Dy3CrO6 (space group #148); DFT (r2SCAN); formation energy: -3.54 eV per atom
La2Ag3Zn (space group Cm); DFT (r2SCAN); formation energy: -0.33 eV per atom